DFT results

LDA predicts that Ge₄SnSe₂Te₃ (No. 160) (remark: doubtful: it includes the strain energy of another functional's geometry) has an E_f of -0.2 eV/atom.
r2SCAN gives Al₇PSb₆ (No. 119) a harmonic average of the effective mass of holes over crystal directions of 0.221 mₑ.
r²SCAN+D3(BJ) predicts that TaPt3Se8 (C2/m) has a minimum distance from Ta to its nearest neighbors of 2.570 angstrom and a longest center-to-vertex distance in the Ta coordination polyhedron of 2.608 angstrom.
HSE06+D3 predicts that C₇H₄F₂Se (No. 11) (at 1 GPa) has a cell parameter a of 4.042 angstrom, a cell length b of 12.47 angstrom, a length of lattice vector c of 7.044 angstrom, a theoretical density of 1.927 g/cm3, an average nearest-neighbor distance of 1.233 angstrom and a minimum distance from Se to its nearest neighbors of 1.813 angstrom.
AM05 predicts that WY₂ (No. 139) (at 4 GPa) (remark: doubtful: it relaxed to a cell whose proportions differ from the given one's by over 8%) has an average volume per atom of 24 Å³/atom.
PBEsol gives Ruddlesden-Popper Ti₂Ca₃O₇ (+1.5% biaxial strain parallel to (001)) an average volume per atom of 12 Å³/atom.
r²SCAN+D3(BJ) predicts that SbAs₅S₃Se₆ (No. 8) has an average volume per atom of 23 Å³/atom.
HSE06 predicts that Al₂Ga₃ScN₆ (No. 21) has a calculated Eg^dir of 4.261 eV.
PET-OMat-S (machine-learned potential) predicts that Zn₅PbS₆ (No. 156) has an average volume per atom of 22 Å³/atom.
PET-MAD-S 1.6 (machine-learned potential) predicts that Ta5Ag3 (Cmm2) has an E_f of 0.2 eV/atom.
PBEsol+D3(BJ) gives NpS (Pm-3m) a calculated bandgap of 0.0 eV.
r2SCAN gives GaBN₂ (No. 115) an average volume per atom of 8 Å³/atom.
LDA predicts that Pb4SnSeTe4 (I4/mmm) has a calculated Eg^dir of 0.370 eV.
PET-OMat-S (machine-learned potential) gives Zn₂Ni₂NbTi (No. 164) an average volume per atom of 14 Å³/atom.
PBEsol predicts that Cu₂C₂N₂SeS (No. 156) has an electron band mass of 0.48 mₑ.
r2SCAN gives beta-Mn-type Al₂Mo₃C (+1.5% biaxial strain parallel to (110)) a theoretical density of 7.171 g/cm3, an average nearest-neighbor distance of 2.289 angstrom, a minimum distance from Mo to its nearest neighbors of 2.146 angstrom, a longest center-to-vertex distance in the Mo coordination polyhedron of 2.186 angstrom and an out-of-plane strain normal to (110) of -1.332 %.